Calculated properties

Q: What does DFT-PBEsol give for KLi₂CuO₂ [I4mm, #107]?
A: The CBM effective mass is 0.90 m0.